First-principles data

Within r2SCAN, ThCoBN (space group P4/nmm) is found to have a V/N of 12.4 Å3/atom.

Within r2SCAN, Sm₄NdCe₃N₈ (space group #166) is found to have a V/N of 16.3 Å3/atom.

Within r2SCAN, Zn₂Ir₂V (space group #65) is found to have a V/N of 14.4 Å3/atom.

VAlGd₃S₇ (space group #173) was studied in r2SCAN, where its V/N equals 21.0 Å3/atom.